DFT results

HSE06 ΔSCF on r²SCAN+rVV10 geometries predicts that a surface O atom (bonded to H and 2 Al, and to In of the adsorbate; donating 2 H bonds to O; level with the adsorbate-free surface's top heavy atom; one of 3 alike) beside intact adsorbed InI3 on (0001)-oriented α-Al₂O₃ with its surface hydroxylated to 15.3 bridging OH per nm² (coverage 0.73 per nm²) (remark: its lab check passed, but had no case like this) has an O 1s binding energy (referenced to the vacuum level of the adsorbate-free surface, calibrated to one measured line) of 535.74 eV and an O 1s CLS relative to the substrate component of 1.59 eV. r²SCAN ΔSCF on r²SCAN+rVV10 geometries predicts that a surface O atom (bonded to 2 Hf; 3.6 Å below the adsorbate-free surface's top heavy atom) beside intact adsorbed SiH(NMe2)3 on fluorinated monoclinic HfO₂(1̄11) with a surface F density of 18.3 × 10¹⁴ cm⁻² (coverage 0.76 per nm²) (remark: its lab check passed, but had no case like this; the surface is metastable, as it has a lower form; a bond of the surface opens) has an O 1s binding energy (referenced to the vacuum level of the adsorbate-free surface, calibrated to one measured line) of 536.83 eV, an O 1s CLS relative to the substrate component of -1.01 eV, an O 1s core-level shift excluding final-state screening, relative to the same line of the substrate of -0.88 eV and a ΔBE_final(O 1s) vs. substrate peak of -0.13 eV. r²SCAN ΔSCF on r²SCAN+rVV10 geometries predicts that a surface O atom (bonded to H and Zn; accepting an H bond from O; 0.6 Å above the adsorbate-free surface's top heavy atom) beside the adsorbed product of the step O-H* + ZrCp(NMe2)3 → O-Zr(C5H5)(NMe2)2* + HNMe2 on hydroxyl-terminated wurtzite ZnO(0001) with bridging OH at a surface density of 5.6 nm⁻² (coverage 0.92 per nm²) (remark: its lab check passed, but had no case like this; the slab has an unscreened polarization field; the slab's own field lowers the top's lines by roughly 0.2 eV against the substrate's; the product may have lower forms) has an O 1s binding energy (referenced to the vacuum level of the adsorbate-free surface, calibrated to one measured line) of 533.76 eV, an O 1s CLS relative to the substrate component of 0.49 eV and an O 1s core-level shift excluding final-state screening, relative to the same line of the substrate of -0.61 eV. r²SCAN ΔSCF on r²SCAN+rVV10 geometries gives a surface O atom (bonded to H and Si, and to Ni of the adsorbate; donating an H bond to O; 0.1 Å below the adsorbate-free surface's top heavy atom) beside the adsorbed product of the step O-Ni(acac)* + N2H4 → O-Ni(NHNH2)* + Hacac (earlier: Ni(acac)2 binds at O-H and loses acac as Hacac) on SiO₂(101) (α-cristobalite, single SiOH: 4.9 nm⁻²) (coverage 0.61 per nm²) (remark: its lab check passed, but had no case like this; the product may have lower forms) an O 1s binding energy (referenced to the vacuum level of the adsorbate-free surface, calibrated to one measured line) of 539.47 eV, an O 1s CLS relative to the substrate component of 1.50 eV, an O 1s core-level shift excluding final-state screening, relative to the same line of the substrate of 1.34 eV and a ΔBE_final(O 1s) vs. substrate peak of 0.16 eV. HSE06 ΔSCF on r²SCAN+rVV10 geometries predicts that an O atom (bonded to C, and to Al of the surface; O-C 1.21 Å, O-surface Al 1.87 Å; one of 2 alike) of intact adsorbed Mo(CO)6 on bare, unpassivated (101̄0) AlN (coverage 1.08 per nm²) (remark: its lab check passed, but had no case like this; a bond of the surface opens) has an O 1s binding energy (referenced to the vacuum level of the adsorbate-free surface, calibrated to one measured line) of 537.98 eV. r²SCAN ΔSCF on r²SCAN+rVV10 geometries gives a surface O atom (bonded to H and 3 Y; 0.6 Å below the adsorbate-free surface's top heavy atom) beside reacted acetic acid (split into C2H3O2 (on Y) and H (on O)) on hydroxylated bixbyite Y2O3(111), with 3.1 bridging OH per nm² (coverage 0.52 per nm²) (remark: its lab check passed, but had no case like this; other products may be lower) an O 1s binding energy (referenced to the vacuum level of the adsorbate-free surface, calibrated to one measured line) of 535.76 eV, an O 1s CLS relative to the substrate component of 2.86 eV, an O 1s core-level shift excluding final-state screening, relative to the same line of the substrate of 1.54 eV and a ΔBE_final(O 1s) vs. substrate peak of 1.32 eV. RPBE ΔSCF on r²SCAN+rVV10 geometries predicts that an O atom (bonded to H and C, and to Al of the surface) of intact adsorbed HCOOH on clean Al(111) (coverage 0.91 per nm²) (remark: its lab check passed, but had no case like this) has a binding energy of the O 1s photoemission line (zero at the Fermi level, calibrated using one measured line) of 533.23 eV. r²SCAN ΔSCF on r²SCAN+rVV10 geometries predicts that a surface O atom (bonded to Ga, and to Ti of the adsorbate; 0.8 Å above the adsorbate-free surface's top heavy atom) beside the adsorbed product of the step TiCl4 → TiCl3* + Cl* on bare β-Ga₂O₃ (010) surface (coverage 0.73 per nm²) (remark: its lab check passed, but had no case like this; the surface is metastable, as it has a lower form; the product may have lower forms) has an O 1s binding energy (referenced to the vacuum level of the adsorbate-free surface, calibrated to one measured line) of 536.75 eV, an O 1s CLS relative to the substrate component of 0.41 eV, an O 1s core-level shift excluding final-state screening, relative to the same line of the substrate of 0.76 eV and a ΔBE_final(O 1s) vs. substrate peak of -0.35 eV. r²SCAN ΔSCF predicts that an O atom (bonded to 4 Al at 1.79 to 2.27 Å; 3.5 Å from the defect's centre; 3.5 Å into the amorphous Al2O3 from the electrode's outer plane) at N on O's site (1.0 Å outside the electrode's outer plane) in a stack of amorphous Al₂O₃ layer between (110)-oriented molybdenum electrodes with an additional 6.2 oxygen atoms per square nanometre (remark: atoms' shifts narrowly missed their lab check; one small model of the interface; the stack has a lower, rebuilt form; includes a wider rearrangement of the stack; atoms move off their sites; the oxide's binding energies are probably too high) has an O 1s CEBE (zero at EF, scale calibrated to one measured line) of 532.01 eV. r²SCAN ΔSCF on r²SCAN+rVV10 geometries predicts that a surface O atom (bonded to 2 Ti; 1.4 Å below the adsorbate-free surface's top heavy atom) beside intact adsorbed butanal on hydroxyl-covered anatase TiO₂(001) with a terminal OH density of 4.7 × 10¹⁴ cm⁻² (coverage 0.78 per nm²) (remark: the real surface's full reconstruction is left out; at best metastable, as a reacted form is lower; a bond of the surface opens) has an O 1s binding energy (referenced to the vacuum level of the adsorbate-free surface, calibrated to one measured line) of 535.62 eV, an O 1s CLS relative to the substrate component of -0.03 eV, an O 1s core-level shift excluding final-state screening, relative to the same line of the substrate of -0.22 eV and a ΔBE_final(O 1s) vs. substrate peak of 0.19 eV. PBEsol ΔSCF on r²SCAN+rVV10 geometries gives an O atom (in Cl3MoO; bonded to Mo) of the adsorbed product of the step MoOCl4 → MoOCl3* + Cl* on clean Rh(111) (coverage 1.01 per nm²) (remark: its lab check passed, but had no case like this; the product may have lower forms) a binding energy of the O 1s photoemission line (zero at the Fermi level, calibrated using one measured line) of 529.98 eV. PBEsol ΔSCF on r²SCAN+rVV10 geometries gives a surface O atom (bonded to H, and to Ti of the adsorbate; accepting an H bond from O; 0.8 Å above the adsorbate-free surface's top heavy atom) beside reacted Ti(OMe)4 (turned into C4H13O5Ti (with OH from the slab, on Si)) on OH/H-terminated Si(100)-(2×1) (one of each per dimer, all OH on the same side of the dimer row) (coverage 0.85 per nm²) (remark: its lab check passed, but had no case like this; the surface is metastable, as it has a lower form; other products may be lower) an O 1s binding energy (referenced to the vacuum level of the adsorbate-free surface, calibrated to one measured line) of 535.67 eV. HSE06 ΔSCF on r²SCAN+rVV10 geometries predicts that an O atom (bonded to N, and to Zr of the surface) of intact adsorbed N2O on hydroxylated monoclinic ZrO₂ (1̄11) facet with 4.5 μ-OH groups per nm² (coverage 0.75 per nm²) (remark: its lab check passed, but had no case like this; less sure, as electrons probably drifted into a level that the hole pulls down) has an O 1s binding energy (referenced to the vacuum level of the adsorbate-free surface, calibrated to one measured line) of 540.51 eV and an O 1s CLS relative to the substrate component of 5.88 eV. r²SCAN ΔSCF on r²SCAN+rVV10 geometries gives a surface O atom (bonded to 2 La, and to Hf of the adsorbate; accepting an H bond from O; 0.1 Å above the adsorbate-free surface's top heavy atom) beside the adsorbed product of the step O-H* + O-Hf(C5H5)(NMe2)2* → (O)2Hf(C5H5)(NMe2)* + HNMe2 (earlier: HfCp(NMe2)3 binds at O-H and loses NMe2 as HNMe2) on hydroxylated hexagonal La2O3(0001), with 10.0 OH per nm² (coverage 0.83 per nm²) (remark: its lab check passed, but had no case like this; one of several forms of this termination; the surface is metastable, as it has a lower form; the product may have lower forms; a little less sure, as it converged slowly) an O 1s binding energy (referenced to the vacuum level of the adsorbate-free surface, calibrated to one measured line) of 533.10 eV. HSE06 ΔSCF on r²SCAN+rVV10 geometries predicts that an O atom (in C5HF6O2, which has no bond to the surface; bonded to C; accepting an H bond from N; one of 2 alike) of reacted hexafluoroacetylacetone (enol) (split into C5HF6O2 (with no bond to the surface) and H (on N)) on GaN(0001) surface with 3/4 of the topmost Ga atoms terminated by NH₂ and the remaining 1/4 by NH₃ (coverage 0.95 per nm²) (remark: its lab check passed, but had no case like this; the slab has an unscreened polarization field; the slab's own field lowers the top's lines by roughly 0.2 eV against the substrate's; other products may be lower) has an O 1s binding energy (referenced to the vacuum level of the adsorbate-free surface, calibrated to one measured line) of 535.19 eV. PBEsol ΔSCF on r²SCAN+rVV10 geometries gives a surface O atom (bonded to 2 H and Ta; donating an H bond to Cl; 2.0 Å below the adsorbate-free surface's top heavy atom) beside the adsorbed product of the step O-H* + TaCl5 → O-TaCl4* + HCl on amorphous Ta2O5 with 4.7 OH per nm² (coverage 0.79 per nm²) (remark: its lab check passed, but had no case like this; one small patch, and a learned potential made the glass; the surface is metastable, as it has a lower form; the product may have lower forms) an O 1s binding energy (referenced to the vacuum level of the adsorbate-free surface, calibrated to one measured line) of 538.42 eV and an O 1s CLS relative to the substrate component of 3.08 eV. PBEsol ΔSCF on r²SCAN+rVV10 geometries gives a surface O atom (bonded to Ge, and to Hf of the adsorbate; 0.1 Å above the adsorbate-free surface's top heavy atom) beside reacted Hf(NMe2)4 (turned into C8H26HfN4O (with H2O from the slab, on Ge and O)) on Ge(100)-(2×1), with one OH and one H on each dimer, and every OH on the same side of the row (coverage 0.78 per nm²) (remark: its lab check passed, but had no case like this; other products may be lower) an O 1s binding energy (referenced to the vacuum level of the adsorbate-free surface, calibrated to one measured line) of 534.09 eV. PBEsol ΔSCF on r²SCAN+rVV10 geometries gives an O atom (bonded to C, and to Si of the surface) of intact adsorbed CO2 on pristine Si₀.₅Ge₀.₅(100) with buckled dimers in a p(2×2) arrangement (coverage 0.82 per nm²) (remark: one random arrangement of the alloy) an O 1s binding energy (referenced to the vacuum level of the adsorbate-free surface, calibrated to one measured line) of 536.59 eV. r²SCAN ΔSCF on r²SCAN+rVV10 geometries gives a surface O atom (bonded to Ir, and to Nb of the adsorbate; 0.9 Å above the adsorbate-free surface's top heavy atom) beside reacted NbCl5 (split into Cl4Nb (on Ir and O) and Cl (on Ir)) on Ir(111)-(2×2) with 0.25 ML of O in fcc sites (coverage 0.98 per nm²) (remark: its lab check passed, but had no case like this; other products may be lower) a binding energy of the O 1s photoemission line (zero at the Fermi level, calibrated using one measured line) of 529.85 eV. PBEsol ΔSCF on r²SCAN+rVV10 geometries gives an O atom (bonded to H and C, and to W of the surface) of intact adsorbed CF3COOH on bare W(110) (coverage 0.88 per nm²) (remark: its lab check passed, but had no case like this) a binding energy of the O 1s photoemission line (zero at the Fermi level, calibrated using one measured line) of 533.59 eV. HSE06 ΔSCF on r²SCAN+rVV10 geometries predicts that a surface O atom (bonded to H and Ga, and to Ga of the adsorbate; donating an H bond to O; 1.7 Å below the adsorbate-free surface's top heavy atom) beside the adsorbed product of the step O-Ga(NMe2)2* + H2O → O-Ga(NMe2)(OH)* + HNMe2 (earlier: Ga(NMe2)3 monomer binds at O-H and loses NMe2 as HNMe2) on OH-terminated amorphous InGaZnO₄ (6.9 OH nm⁻²) (coverage 0.86 per nm²) (remark: its lab check passed, but had no case like this; one small patch, and a learned potential made the glass; the surface is metastable, as it has a lower form; the product may have lower forms) has an O 1s binding energy (referenced to the vacuum level of the adsorbate-free surface, calibrated to one measured line) of 536.21 eV and an O 1s CLS relative to the substrate component of 1.68 eV. r²SCAN ΔSCF on r²SCAN+rVV10 geometries predicts that an O atom (bonded to 2 O) of intact adsorbed O3 on bare cubic TaN(100), distorted (coverage 0.65 per nm²) (remark: its lab check passed, but had no case like this; the thin slab distorts; the surface is metastable, as it has a lower form; the slab is probably too thin, so it may be 0.4 eV off; at best metastable, as a reacted form is lower) has a binding energy of the O 1s photoemission line (zero at the Fermi level, calibrated using one measured line) of 532.50 eV. r²SCAN ΔSCF on r²SCAN+rVV10 geometries predicts that an O atom (in CO; bonded to C) of the adsorbed product of the step CoCp(CO)2 → Co(C5H5)(CO)* + CO* on clean Cu(111) (coverage 1.14 per nm²) (remark: its lab check passed, but had no case like this; not fully relaxed in its magnetic state; the product may have lower forms) has a binding energy of the O 1s photoemission line (zero at the Fermi level, calibrated using one measured line) of 531.40 eV. HSE06 ΔSCF on r²SCAN+rVV10 geometries gives a surface O atom (bonded to H and Sn, and to Ga of the adsorbate; level with the adsorbate-free surface's top heavy atom; one of 2 alike) beside the adsorbed product of the step O-H* + O-GaMe2* → (O)2GaMe* + CH4 (earlier: GaMe3 binds at O-H and loses Me as CH4) on hydroxylated rutile SnO₂(110) (OH_t 4.7 nm⁻², OH_br 4.7 nm⁻²) (coverage 0.78 per nm²) (remark: its lab check passed, but had no case like this; the product may have lower forms) an O 1s binding energy (referenced to the vacuum level of the adsorbate-free surface, calibrated to one measured line) of 537.39 eV and an O 1s CLS relative to the substrate component of 1.36 eV.